β-Si₃N₄, titanium dopant on a silicon site / DFT-HSE06 (remark: further charges may be stable) / free-to-bound emission linewidth at 300 K (hole capture in charge state -1): 0.68 eV
monoclinic Sr₄BiI₅ (space group C2/m), iron dopant on a strontium site, Wyckoff site 4i, x = 0.5, y = 0, z = 0.76 / DFT-HSE06 / (0/-1) charge transition level above the VBM: 1.40 eV / (0/-1) charge transition level below the CBM: 0.59 eV
monoclinic Bi₃FeO₇ (space group P2₁) / r2SCAN+U / E_f: -1.3 eV atom⁻¹
cubic Co₂CrAl (space group Fm-3m), (111) face, terminated by half a plane of Al, with Co beneath / DFT-r2SCAN / outward displacement of the outermost Al atoms relative to the slab centre: -0.11 Å
Zn2HfO4 (space group C2/m), (20-1) surface, ending in O over Zn, from the bulk band edges / DFT-HSE06 / electron affinity: 3.6 eV
orthorhombic CuMgVO₄ (space group Cmcm), copper-site vacancy / r2SCAN with HSE06 band edges (remark: further charges may be stable) / ZPL position for electron capture by a center of charge 0: 2.10 eV / Franck-Condon shift dFC for capture of an electron by a center of charge 0: 0.31 eV / average phonon energy for electron capture in charge state 0: 68 meV / Huang–Rhys factor (lower bound) for electron capture in the 0 charge state: 4.5 / classical nonradiative multiphonon (NMP) barrier for electron capture in charge state 0: 2.64 eV / emission peak energy for radiative electron capture in charge state 0: 1.80 eV
cubic ZnTe (space group F-43m), (100) face, terminated by half a plane of Zn, with Te beneath, from the bulk band edges / DFT-HSE06 / ionisation energy: 5.4 eV [observed: ZnTe (F-43m): ionisation energy = 5.79 eV]
orthorhombic CaGaO(BO₃) (space group Ccc2), lithium dopant on a calcium site / r2SCAN with HSE06 band edges / ZPL position for electron capture by a center of charge 0: 3.84 eV / Franck-Condon shift dFC for capture of an electron by a center of charge 0: 1.32 eV / average phonon energy for electron capture in charge state 0: 87 meV / classical nonradiative multiphonon (NMP) barrier for electron capture in charge state 0: 1.20 eV / emission peak energy for radiative electron capture in charge state 0: 2.52 eV / 300 K emission peak width (FWHM) for capture of a CBM electron by the 0 charge state: 0.83 eV
Mg3ZnSe4 (space group P-43m), F on Se's site / r2SCAN+rVV10 with HSE06 band edges (remark: further charges may be stable) / free-to-bound emission linewidth at 300 K (hole capture in charge state -1): 0.57 eV
In0.978B0.022As (space group F-43m), random alloy / DFT-HSE06 / computed Eg: 0.5 eV
orthorhombic La₂Ni₂In (space group Pbam), (010) face, La-terminated, with Ni beneath / DFT-r2SCAN / outward displacement of the outermost La atoms relative to the slab centre: -0.03 Å
monoclinic NbOBr₂ (space group C2), neutral oxygen-site vacancy, oxygen chemical potential at its upper limit / r2SCAN+rVV10 / formation energy before relaxation: 6.34 eV
orthorhombic Ba₂LaGeSe₅ (space group Cmc2₁), (100) face, Ba₂LaGeSe₅-terminated, with Ba₂LaGeSe₅ beneath / r2SCAN+rVV10 / outward displacement of the outermost Ba atoms relative to the slab centre: -0.26 Å / outward displacement of the outermost La atoms relative to the slab centre: -0.16 Å / outward displacement of the outermost Ge atoms relative to the slab centre: -0.11 Å
Sc₂Te₂.₆₈₈S₀.₃₁₂ (space group Fddd), random-alloy phase / DFT-HSE06 / computed Eg: 0.7 eV
orthorhombic Hf₂Ga₃ (space group Fdd2), silicon dissolved at low concentration / DFT-r2SCAN (remark: it replaces Ga; with a chemical potential of -0.39 eV for the replaced atom) / enthalpy of solution from the pure element: -0.60 eV
orthorhombic GeO (space group Pca2₁), (120) face, Ge-terminated, with O beneath, from the bulk band edges / r2SCAN+rVV10 / electron affinity: 2.9 eV
FeB2O4 (space group P-1), (011) surface, ending in B over 2 O / r2SCAN+U / specific surface energy: 0.5 J/m²
sinoite (Si₂ON₂), antimony dopant on a silicon site, in the growth limit that most favours this defect / r2SCAN with HSE06 band edges (remark: further charges may be stable) / midgap formation energy: 4.92 eV
rhombohedral Sr₆ScAl(BO₃)₆ (space group R-3), magnesium dopant on an aluminum site / r2SCAN with HSE06 band edges (remark: further charges may be stable) / ZPL position for electron capture by a center of charge 0: 5.49 eV / Franck-Condon shift dFC for capture of an electron by a center of charge 0: 1.31 eV / average phonon energy for electron capture in charge state 0: 82 meV / Huang–Rhys factor (lower bound) for electron capture in the 0 charge state: 16.0 / classical nonradiative multiphonon (NMP) barrier for electron capture in charge state 0: 3.35 eV / emission peak energy for radiative electron capture in charge state 0: 4.19 eV
α-Al₂O₃ (space group R-3c), complex of a magnesium dopant on an aluminum site and a hydrogen interstitial defect / DFT-HSE06 / metastable (-1/-2) charge transition level above the VBM: 5.34 eV / metastable (-1/-2) charge transition level below the CBM: 2.77 eV
bixbyite In2O3 (space group Ia-3), F on O's site next to F on O's site / PBE0 / pairing energy ((F_O-F_O) (q = +2) formed from F_O (q = +1) + F_O (q = +1), energy released on pairing): -0.34 eV
orthorhombic RbCdCl₃ (space group Pnma), interstitial chlorine / r2SCAN+rVV10 with HSE06 band edges / no. of unpaired electrons for defect charge +1: 0.00 / no. of unpaired electrons for defect charge 0: 1 / no. of unpaired electrons for defect charge -1: 0.00
wurtzite ZnS (space group P63mc), O on S's site, in the growth that favours it most / r2SCAN with HSE06 band edges / ΔEf(q = 0) with the Fermi energy at the VBM: 0.63 eV / ΔEf(q = -1) with the Fermi energy at the VBM: 4.18 eV / ΔEf(q = -2) with the Fermi energy at the VBM: 7.81 eV
monoclinic Ga₄TiO₈ (space group C2/m), hydrogen interstitial defect / r2SCAN with HSE06 band edges (remark: further charges may be stable) / free-to-bound emission linewidth at 300 K (hole capture in charge state 0): 0.60 eV